DFT results

Ti$_{3}$ZrO$_{8}$ in P2/m, monoclinic, -1% biaxial strain in the (010) plane; DFT (r2SCAN); lowest zone-center optical phonon frequency (negative if imaginary) -110.6 1/cm; average high-frequency dielectric constant 6.407; polarization-averaged long-wavelength refractive index 2.531
Sn$_{4}$ZnPdY$_{2}$ in P4/mmm, tetragonal; PET-OMat-S (machine-learned potential); lowest zone-center optical phonon frequency (negative if imaginary) 43.06 1/cm
MgTe in P63mc, +3% uniaxial strain along [11-20]; DFT-PBEsol; lowest zone-center optical phonon frequency (negative if imaginary) 27.96 1/cm; average high-frequency dielectric constant 5.600
InY$_{4}$N$_{5}$ in R$\bar{3}$m, rhombohedral; PET-OMat-S (machine-learned potential); lowest zone-center optical phonon frequency (negative if imaginary) 75.36 1/cm
Hg$_{5}$PbS$_{3}$Se$_{3}$ in Cm, monoclinic; PET-MAD-S 1.6+D3(BJ) (machine-learned potential); lowest zone-center optical phonon frequency (negative if imaginary) 10.43 1/cm
MoSSe in P$\bar{6}$m2, hexagonal, -1% uniaxial strain along [0001]; SevenNet-l3i5+D3(BJ) (machine-learned potential); lowest zone-center optical phonon frequency (negative if imaginary) 18.84 1/cm
Zr$_{2}$Hf$_{2}$C$_{3}$N in R3m, rhombohedral; MACE-MPA-0 (machine-learned potential); lowest zone-center optical phonon frequency (negative if imaginary) 92.72 1/cm
ZnCdSe$_{2}$ in P6$_{3}$mc, hexagonal, +3% biaxial strain in the (0001) plane, other dimensions held; DFT-PBEsol; lowest zone-center optical phonon frequency (negative if imaginary) 31.10 1/cm
WC-type MoN; DFT (r2SCAN); lowest zone-center optical phonon frequency (negative if imaginary) 495.6 1/cm
NiPd$_{3}$Co$_{4}$ in Amm2, orthorhombic; EAM (force field); lowest zone-center optical phonon frequency (negative if imaginary) 98.75 1/cm
AlInSb$_{2}$ in P3m1, trigonal, on the lattice of GaAlSb2; PET-OMAD-S (machine-learned potential); lowest zone-center optical phonon frequency (negative if imaginary) 24.45 1/cm
PtSSe, 2D form; GFN1-xTB (tight binding); lowest zone-center optical phonon frequency (negative if imaginary) 173.7 1/cm